r2SCAN predicts that CaScTl (P63/mmc, no. 194) has a formation energy of -0.36 eV/atom.